At the r²SCAN+rVV10 level, ZrBaAsPO8 (space group Cm) (remark: doubtful: it includes the strain energy of another functional's geometry) shows an energy of formation of -2.8 eV/atom.